{"compound": "Ti48C12N40 with an amorphous structure", "system": "quenched from the melt", "method": "GGA-PBEsol", "remark": "some light atoms bonded to each other; a learned potential made the glass", "typical distance from C to the nearest C [Å]": 1.91, "typical distance from C to the nearest N [Å]": 2.74, "typical distance from C to the nearest Ti [Å]": 2.05, "typical distance from N to the nearest N [Å]": 2.72, "typical distance from N to the nearest Ti [Å]": 1.97, "typical distance from Ti to the nearest Ti [Å]": 2.77}
{"compound": "cobalt disilicide (CoSi2)", "space_group": "Fm-3m, #225", "system": "carbon atoms inserted at random interstitial positions, 12.1 per 100 lattice sites, begun on the site that a DFT search chose, begun with parallel moments", "method": "GGA-PBEsol", "remark": "the interstitials may not be on their most stable site; many defects may have changed form on relaxing; some light atoms bonded to each other; not fully relaxed", "typical distance from C to the nearest C [Å]": 3.02, "typical distance from C to the nearest Co [Å]": 1.92, "typical distance from C to the nearest Si [Å]": 1.82, "typical distance from Co to the nearest Co [Å]": 3.67, "typical distance from Co to the nearest Si [Å]": 2.23, "typical distance from Si to the nearest Si [Å]": 2.54}